Simulation summary

orthorhombic gadolinium aluminate; optB88-vdW (remark: in its own antiferromagnetic order); magnetic moment: 0.00 μ_B/atom
Nd3Ni13B2 (space group P6/mmm); r²SCAN0 (remark: 4f moments left out); magnetic moment: 0.02 μ_B/atom; vs observed: Nd3Ni13B2 (phase not stated): saturation moment per atom = 0.381 μB (4.2 K, at 9 T)
tetragonal triuranium silicide; r²SCAN+D3; magnetic moment: 0.37 μ_B/atom
Fe4O5 (space group Cmcm); PBE+D3 (remark: D3 may have made this false; in its own antiferromagnetic order); magnetic moment: 0.00 μ_B/atom
NbCo3 (space group P63mc); r²SCANh; magnetic moment: 1.44 μ_B/atom; vs observed: NbCo3 (C15, Fd-3m): saturation moment per atom = 0.128 μB
rhombohedral chromium tribromide; LAK; magnetic moment: 0.75 μ_B/atom; vs observed: saturation moment per atom = 0.75 μB (BiI3 type, saturation magnetization, easy axis c)
Mn3B4 (space group Immm); LAK; magnetic moment: 1.12 μ_B/atom
Magnéli phase tetratitanium heptoxide; LAK; magnetic moment: 0.18 μ_B/atom
CaFeSi2O6 (space group C2/c); optB86b-vdW; magnetic moment: 0.40 μ_B/atom
LaV2Al20 (space group Fd-3m); PBE; magnetic moment: 0.00 μ_B/atom
1T-vanadium(II) chloride; r²SCAN+U+rVV10 (remark: in its own antiferromagnetic order); magnetic moment: 0.00 μ_B/atom
CsCl-type RuGa; rVV10; magnetic moment: 0.00 μ_B/atom